a single Ir adatom on Cu(110) under 3% of biaxial tension by r2SCAN+rVV10 (remark: the adatom is metastable, as it's lower once it enters or rearranges the surface) -> shortest distance to an Cu atom at the most stable adsorption site 2.39 Å, adatom z coordinate at its ground-state site, with the clean surface's topmost atom at z = 0 1.12 Å, net atomic charge from Bader analysis at the most stable site -0.55 e, adatom local spin magnetic moment, magnitude, by Hirshfeld analysis at the energetically most favorable site 0.57 μB